Calculated properties

| Crystal | Space group | System | Method | Remark | Result |
|---|---|---|---|---|---|
| LaRhGa4Si2 | P4/mmm | - | r2SCAN meta-GGA | - | mean atomic volume 18.3 A^3/atom |
| fergusonite LaNbO₄ | C2/c | nickel substituting for niobium (NiNb), on 1 of 4 sublattice sites | r2SCAN meta-GGA | - | net spin magnetisation per cell 5 Bohr magnetons; largest local spin magnetic moment μ_spin 2.183 Bohr magnetons |
| Sn₅GeSe₆ | C2/m | neutral tin-on-selenium antisite (SnSe) (site 1 of 2), 36-atom supercell | DFT (PBEsol) | doubtful: the moment doesn't fit the electron count, so bands are partly filled on this k-mesh | net spin magnetisation per cell 0.607 Bohr magnetons; largest local spin magnetic moment μ_spin 0.064 Bohr magnetons |
| Ta2Mo5 | R-3m | - | r2SCAN meta-GGA | - | ΔEf -0.16 eV per atom |
| MnAl₆ | Cmcm | - | TASK | - | electronic density of states near the Fermi level (within about 0.4 eV) 0.267 states/eV per atom |
| TaNb2C3 | P4/nmm | (100) surface, 4.7 Å film | HISS+SOC | - | calculated bandgap energy 0.00 eV |
| Hf₃MnPd₂ | P4mm | - | HSE06 hybrid DFT | - | magnetization M 0.57 μB per atom |
| Ca₄MgCo₃S₈ | Fmm2 | - | r2SCAN meta-GGA | - | calculated density 3.225 g/cm^3; average nearest-neighbor distance 2.443 Å; unit cell dimension a 7.636 Å; b 9.372 Å; c lattice constant 17.78 Å; mean separation ⟨d⟩ between magnesium and its 5 closest neighbors 2.435 Å |
| CrZn₄ | I4/m | (110)-oriented surface, 8.4 Å thin film | HSE06 hybrid DFT | doubtful | DOS spin polarization near EF -29.79 % |
| RbTlIn2I2Cl2 | P2/m | - | mBEEF | - | mean atomic volume 42.2 A^3/atom |
| Au₂Ag | I4/mmm | - | r2SCAN+SOC | - | electronic density of states near the Fermi level (within about 0.4 eV) 0.268 states/eV per atom |
| ScTi2Ga4 | I4/mmm | (101) surface, 12.5 Å film | r2SCAN meta-GGA | - | γ_surf 1.51 J/m^2 |
| CdHgSSe | P3m1 | (112̄0)-oriented surface, 4.2 Å thin film | HSE06 hybrid DFT | - | calculated bandgap energy 2.63 eV |
| Ca₂NH | Fd3̄m | (001)-oriented surface, 12.5 Å thin film | r2SCAN meta-GGA | - | calculated bandgap energy 1.82 eV |
| Sb₃AsS₆ | - | neutral arsenic vacancy defect (VAs) in a sheet, 40-atom supercell | HISS | doubtful | net spin magnetisation per cell 1 Bohr magnetons |
| PtNi₃ | C2/m | - | DFT (PBEsol) | - | electronic density of states near the Fermi level (within about 0.2 eV) 1.535 states/eV per atom; Fermi-surface average of vF 2.444 10⁵ m/s; DOS spin polarization near EF -71.50 %; largest local spin magnetic moment μ_spin 0.731 Bohr magnetons |